PBEsol ΔSCF on r2SCAN+rVV10 geometries gives a C atom (in C6H10; bonded to 2 C, and to Si of the surface) of reacted 3-hexyne (turned into C7H13 (with CH3 from the slab, on Si)) on (101) face of alpha-cristobalite SiO2 with 2.4 O-bound trimethylsilyl groups and 2.4 OH groups per square nanometre (surface coverage 0.61 nm⁻²) (remark: not checked against measurements; one of several forms of this termination; other products may be lower) a core-level C 1s binding-energy shift (relative to C bonded to 2 C in gaseous hexyne) of -1.56 eV.